Computed values

We ran DFT-PBEsol on Sc3In2N5 [C2/m] and found that its lattice constant a is 10.57 Å, its lattice constant b is 3.229 Å, its lattice constant c is 7.876 Å, its density is 6.160 g/cm³, its mean distance to the nearest neighbour is 2.231 Å and its β of the conventional cell is 119.4 °.
We ran DFT-PBE on antiperovskite Ti₃TlN and found that its volume is 14.9 Å³/atom.
We ran PET-OMat-S+D3(BJ) (machine-learned potential) on a neutral vacant arsenic site (Va_{As}) in monoclinic Al₄P₃As [No. 8] (32-atom cell, from the pure elements) and found that its formation energy is 3.58 eV.
When the (110) surface of Ni3Sn4 [C2/m] (3.9 Å film) is calculated with optB88-vdW (remark: doubtful: it includes the strain energy of another functional's geometry), the surface energy is 1.19 J/m2.
We ran MACE-MPA-0 (machine-learned potential) on a neutral Sb vacancy in Na3SbO3 [I-43m] (28-atom cell, from the pure elements) and found that its formation energy is 7.06 eV.
We ran DFT (LDA) on Al6Ga2Te3Se5 [Pm] and found that its hole mass (harmonic mean over directions) is 0.347 m_e.
We ran DFT-PBE on YAlO3 [Imma] and found that its hole mass (harmonic mean over directions) is 1.003 m_e.
When rhombohedral Al₂PAs [No. 160] is calculated with PBE+D3(BJ), the volume is 21.5 Å³/atom.